First-principles data

Crystal, Space group, Method, Remark, Result
tetragonal AgAu6Bi, No. 123, r2SCAN, "metallic, and in good metals electrons carry most of the heat", Pugh's ductility index (B/G) 11.6; speed of sound (longitudinal) 2.87 km s⁻¹; shear wave velocity 0.80 km s⁻¹; v_m 0.91 km s⁻¹; θ_Debye 101 K; minimum lattice thermal conductivity 0.35 W/m·K
GdV2Al20, Fd-3m, r2SCAN, -, shortest V–Al distance 2.55 angstrom; NN Al–Al separation 2.68 angstrom; shortest Gd–Al distance 3.12 angstrom
rhombohedral BaAg3, No. 166, r2SCAN, -, Ba 5d contribution to N(E_F) in states per eV per Ba atom 0.60; Ag 4d contribution to N(E_F) in states per eV per Ag atom 0.033
LiLaNp2O8, Cmmm, r²SCAN+U, -, shortest Np–O distance 1.92 angstrom; shortest Li–O distance 2.24 angstrom; shortest La–O distance 2.39 angstrom
CuVS2, R3m, r2SCAN, "With all its spins parallel, the crystal lies 75 meV per spin above this order in r2SCAN, which is far less than in the model. So its spins don't follow the model, and none of these values can be relied on", mean V spin moment together with the spin it induces in its surroundings 0.96 μB
tetragonal Sr2LaAl2O7, No. 139, r2SCAN, -, unscreened free-carrier plasma energy ħω_p 1.39 eV; minimum Drude plasma frequency over polarization directions 0.97 eV; lowest plasmon excitation energy 1.19 eV; width Δ(ħω) of the transparency band above the plasmon 0.40 eV; absorptance averaged over the solar spectrum in the opaque limit 82 %; visible transmittance T_vis at a film thickness of 10 nm 95 %
orthorhombic La3Mg5, No. 65, r2SCAN, -, worst-axis resistivity scaling figure of merit ρ_0 × λ 37.8 ×10⁻¹⁶ Ω m²
Ta3Te4Se2, C2/m, r²SCAN+rVV10, -, selenium electric field gradient (V_zz) 8.87 ×10²¹ V/m²; quadrupole asymmetry parameter for selenium 0.12
trigonal KSrCuF6, No. 149, r2SCAN, -, electron density-of-states effective mass 49 m_0; effective conduction band density of states (300 K) 8.6e+21 per cm³; separation between the lowest conduction band and the next one of the same spin 0.00 eV; valence-band density-of-states effective mass 40 m_0; effective density of states at the valence band edge at 300 K 6.4e+21 per cm³; energy offset ΔE to the next same-spin valence band 0.00 eV
tetragonal Zr4VFe5, No. 123, r2SCAN, -, Zr 4d contribution to N(E_F) in states per eV per Zr atom 0.37; V 3d contribution to N(E_F) in states per eV per V atom 0.38; Fe 3d contribution to N(E_F) in states per eV per Fe atom 0.57
triclinic Sb2(HPO3)3, No. 2, r2SCAN, -, mean Sb Bader volume 20.0 Å^3; mean H Bader volume 10.3 Å^3; mean P Bader volume 3.7 Å^3; mean O Bader volume 16.3 Å^3
tetragonal Ti2RuZn, No. 123, r2SCAN, -, Ti 3d contribution to N(E_F) in states per eV per Ti atom 0.46; Ru 4d contribution to N(E_F) in states per eV per Ru atom 0.15; Zn 3d contribution to N(E_F) in states per eV per Zn atom 0.012